{"compound": "CoSi2", "space_group": "Fm-3m", "system": "Sn migration by the vacancy mechanism, on Si's site, paired with a vacancy of Si, rich limits set by the pure elements or spontaneous vacancies, ignoring other compounds", "method": "PBEsol on r2SCAN geometries", "remark": "the same calculation in r2SCAN missed its lab check; a structure wasn't relaxed in its final electronic state; diffusion in real samples may be far faster", "activation energy for diffusion including vacancy formation in the cobalt-rich limit [eV]": 2.73, "activation energy for diffusion including vacancy formation in the silicon-rich limit [eV]": 3.60}
{"compound": "TaC (tantalum carbide)", "space_group": "Fm-3m", "system": "vacancy-mediated migration of ruthenium, on C's site, paired with a vacancy of C, rich limits set by the pure elements or spontaneous vacancies, ignoring other compounds", "method": "RPBE on r2SCAN geometries", "remark": "the same calculation in r2SCAN missed its lab check; diffusion in real samples may be far faster", "activation energy for diffusion including vacancy formation in the tantalum-rich limit [eV]": 2.40, "activation energy for diffusion including vacancy formation in the carbon-rich limit [eV]": 2.82}
{"compound": "Ta₂C (tantalum carbide)", "space_group": "P-3m1", "system": "vacancy-mediated migration of aluminum, on Ta's site, paired with a vacancy of Ta, rich limits set by the pure elements or spontaneous vacancies, ignoring other compounds", "method": "PBEsol on r2SCAN geometries", "remark": "the same calculation in r2SCAN missed its lab check; diffusion in real samples may be far faster", "activation energy for diffusion including vacancy formation in the tantalum-rich limit [eV]": 8.52, "activation energy for diffusion including vacancy formation in the carbon-rich limit [eV]": 7.52}
{"compound": "NiSi", "space_group": "Pnma", "system": "Ag migration by the vacancy mechanism, on Ni's site, paired with a vacancy of Ni, axes b < a < c, rich limits set by the pure elements or spontaneous vacancies, ignoring other compounds", "method": "r2SCAN", "remark": "this method missed its lab check; an upper bound; diffusion in real samples may be far faster", "activation energy for diffusion including vacancy formation in the nickel-rich limit [eV]": 4.47, "activation energy for diffusion including vacancy formation in the silicon-rich limit [eV]": 3.52}
{"compound": "TiAl₃ intermetallic", "space_group": "I4/mmm", "system": "vacancy-mediated migration of gallium, on Al's site, paired with a vacancy of Al, rich limits set by the pure elements or spontaneous vacancies, ignoring other compounds", "method": "optB86b-vdW on r2SCAN geometries", "remark": "the same calculation in r2SCAN missed its lab check; an upper bound; diffusion in real samples may be far faster", "activation energy for diffusion including vacancy formation in the titanium-rich limit [eV]": 2.67, "activation energy for diffusion including vacancy formation in the aluminum-rich limit [eV]": 3.20}
{"compound": "NiAl intermetallic", "space_group": "Pm-3m", "system": "vacancy-mediated migration of zinc, on Al's site, paired with a vacancy of Al, rich limits set by the pure elements or spontaneous vacancies, ignoring other compounds", "method": "r2SCAN", "remark": "this method missed its lab check; an upper bound; diffusion in real samples may be far faster", "activation energy for diffusion including vacancy formation in the nickel-rich limit [eV]": 3.02, "activation energy for diffusion including vacancy formation in the aluminum-rich limit [eV]": 4.08}
{"compound": "Ta₂N (tantalum nitride)", "space_group": "P-31m", "system": "vacancy-mediated migration of molybdenum, on Ta's site, paired with a vacancy of Ta, rich limits set by the pure elements or spontaneous vacancies, ignoring other compounds", "method": "r2SCAN", "remark": "this method missed its lab check; diffusion in real samples may be far faster", "activation energy for diffusion including vacancy formation in the tantalum-rich limit [eV]": 5.94, "activation energy for diffusion including vacancy formation in the nitrogen-rich limit [eV]": 4.40}
{"compound": "Rh", "space_group": "Fm-3m", "system": "vacancy-mediated migration of silicon, on Rh's site, paired with a vacancy of Rh", "method": "optB86b-vdW on r2SCAN geometries", "remark": "the same calculation in r2SCAN missed its lab check on differences between solutes", "activation energy of diffusion with equilibrium vacancies [eV]": 3.08, "Q at fixed vacancy concentration [eV]": 1.03}
{"compound": "Ti2CN", "space_group": "I41/amd", "system": "Al migration by the vacancy mechanism, an ordered alloy, on Ti's site, paired with a vacancy of Ti", "method": "PBEsol on r2SCAN geometries", "remark": "the same calculation in r2SCAN missed its lab check; diffusion in real samples may be far faster", "diffusion activation energy at the equilibrium vacancy concentration, bulk Ti reference [eV]": 10.38}
{"compound": "RuAl intermetallic", "space_group": "Pm-3m", "system": "vacancy-mediated migration of magnesium, on Ru's site, paired with a vacancy of Ru, rich limits set by the pure elements or spontaneous vacancies, ignoring other compounds", "method": "r2SCAN", "remark": "this method missed its lab check; an upper bound; diffusion in real samples may be far faster", "activation energy for diffusion including vacancy formation in the ruthenium-rich limit [eV]": 3.82, "activation energy for diffusion including vacancy formation in the aluminum-rich limit [eV]": 2.40}
{"compound": "HfB₂ (hafnium boride)", "space_group": "P6/mmm", "system": "vacancy-mediated migration of copper, on Hf's site, paired with a vacancy of Hf, rich limits set by the pure elements or spontaneous vacancies, ignoring other compounds", "method": "PBEsol on r2SCAN geometries", "remark": "the same calculation in r2SCAN missed its lab check; may not be converged with the cell's size; an upper bound; diffusion in real samples may be far faster", "activation energy for diffusion including vacancy formation in the hafnium-rich limit [eV]": 9.89, "activation energy for diffusion including vacancy formation in the boron-rich limit [eV]": 6.66}
{"compound": "CuAl2", "space_group": "I4/mcm", "system": "Ag migration by the vacancy mechanism, on Al's site, paired with a vacancy of Al, rich limits set by the pure elements or spontaneous vacancies, ignoring other compounds", "method": "optB86b-vdW on r2SCAN geometries", "remark": "the same calculation in r2SCAN missed its lab check; diffusion in real samples may be far faster", "activation energy for diffusion including vacancy formation in the copper-rich limit [eV]": 1.57, "activation energy for diffusion including vacancy formation in the aluminum-rich limit [eV]": 1.81}
{"compound": "TiN (titanium nitride)", "space_group": "Fm-3m", "system": "titanium vacancy diffusion, self-diffusion, rich limits set by the pure elements or spontaneous vacancies, ignoring other compounds", "method": "PBEsol on r2SCAN geometries", "remark": "the same calculation in r2SCAN missed its lab check; diffusion in real samples may be far faster", "activation energy for diffusion including vacancy formation in the titanium-rich limit [eV]": 6.54, "activation energy for diffusion including vacancy formation in the nitrogen-rich limit [eV]": 4.00}
{"compound": "Al₃Sc intermetallic", "space_group": "Pm-3m", "system": "vacancy-mediated migration of tantalum, on Al's site, paired with a vacancy of Al, rich limits set by the pure elements or spontaneous vacancies, ignoring other compounds", "method": "r2SCAN", "remark": "this method missed its lab check; sensitive to the numerical settings; diffusion in real samples may be far faster", "activation energy for diffusion including vacancy formation in the aluminum-rich limit [eV]": 2.96, "activation energy for diffusion including vacancy formation in the scandium-rich limit [eV]": 2.31}
{"compound": "Cu", "space_group": "Fm-3m", "system": "Si migration by the vacancy mechanism, on Cu's site, paired with a vacancy of Cu", "method": "optB86b-vdW on r2SCAN geometries", "remark": "the same calculation in r2SCAN missed its lab check on differences between solutes", "activation energy of diffusion with equilibrium vacancies [eV]": 1.64, "Q at fixed vacancy concentration [eV]": 0.50}
{"compound": "RuTi intermetallic", "space_group": "Pm-3m", "system": "titanium vacancy diffusion, self-diffusion, rich limits set by the pure elements or spontaneous vacancies, ignoring other compounds", "method": "r2SCAN", "remark": "this method missed its lab check; diffusion in real samples may be far faster", "activation energy for diffusion including vacancy formation in the ruthenium-rich limit [eV]": 4.79, "activation energy for diffusion including vacancy formation in the titanium-rich limit [eV]": 6.49}